Q: What does r²SCAN+rVV10 give for NEt3 adsorbed on β-Si3N4(0001) with 6.0 NH2 and 6.0 NH per nm² (not dissociated, surface concentration 0.67E14 cm-2)?
A: The deformation energy of the surface is 0.01 eV, the deformation energy of the adsorbate is 0.02 eV, the interaction energy of the deformed adsorbate and surface is -0.60 eV and the nonlocal dispersion term of the adsorption energy is -0.37 eV.

Task: estimate the r²SCAN+rVV10 result for HfCp(NMe2)3 adsorbed on amorphous HfO2 with 6.7 OH per nm² (coverage 0.84 per nm², intact) (remark: one small patch, and a learned potential made the glass; at best metastable, as a reacted form is lower in r2SCAN+rVV10; a bond of the surface opens).
Answer: deformation energy of the surface 1.06 eV, deformation energy of the adsorbate 1.71 eV, interaction energy of the deformed adsorbate and surface -4.37 eV and nonlocal dispersion term of the adsorption energy -0.75 eV

Q: What does r²SCAN+rVV10 give for BuOH adsorbed on hydroxylated anatase TiO2(001), with 4.7 terminal OH per nm² (not dissociated, surface concentration 0.78E14 cm-2) (remark: the real surface's reconstruction is left out)?
A: The deformation energy of the surface is 0.48 eV, the deformation energy of the adsorbate is 0.05 eV, the interaction energy of the deformed adsorbate and surface is -1.55 eV and the nonlocal dispersion term of the adsorption energy is -0.36 eV.

Task: estimate the r²SCAN+rVV10 result for Ta(NtBu)(NEt2)3 adsorbed on bare TiN(100) (coverage 0.56 per nm², intact).
Answer: deformation energy of the surface 0.75 eV, deformation energy of the adsorbate 2.89 eV, interaction energy of the deformed adsorbate and surface -5.44 eV and nonlocal dispersion term of the adsorption energy -1.67 eV